DFT results

When a Ge DB backed by three Ge atoms near the Ge(001)/Al2O3 interface (0.3 Å deep in Ge, interface 1, top Al2O3/Ge(001) interface) is calculated with TASK (remark: one site in one model; shallow levels aren't counted; includes a wider rearrangement of the stack), the stable charge state at the Ge VBM is 1 e and the stable charge q with the Fermi energy at the bottom of the Ge conduction band is -1 e.
When a Ge DB backed by three Ge atoms near the Ge(111)/GeO2 interface (Ge side of interface 1, d = 1.0 Å) is calculated with HISS (remark: one site in one model; shallow levels aren't counted), the stable charge state at the Ge VBM is 0.00 e and the stable charge q with the Fermi energy at the bottom of the Ge conduction band is -1 e.
We ran HSE06 on a Ge dangling bond (backed by two Ge and one O) near the interface of HfO2 on Ge(001) (0.3 Å into the Ge from interface 2, the lower (001) face of Ge against HfO2) (remark: one site in one model; shallow levels aren't counted) and found that its stable charge state at the Ge VBM is 0.00 e and its stable charge q with the Fermi energy at the bottom of the Ge conduction band is -1 e.